1. MgZnO2 in Pmc21, Ru on Mg's site, an ordered alloy: r2SCAN meta-GGA (remark: the spin is unsure) number of unpaired spins in charge state +3 1, number of unpaired spins in charge state +2 0.0, number of unpaired spins in charge state +1 5, number of unpaired spins in charge state 0 4, local magnetic moment on the Ru atom in charge state +3, within its PAW sphere 0.69 μ_B, local magnetic moment on the Ru atom in charge state +1, within its PAW sphere 3.69 μ_B
2. cubic Sc2O3 in Ia-3, interstitial Ag: r2SCAN meta-GGA (remark: the spin is unsure; a lower state may be missing) number of unpaired spins in charge state +3 2, number of unpaired spins in charge state +2 1, number of unpaired spins in charge state +1 0.0, local magnetic moment on the Ag atom in charge state +3, within its PAW sphere 0.57 μ_B, local magnetic moment on the Ag atom in charge state +2, within its PAW sphere 0.34 μ_B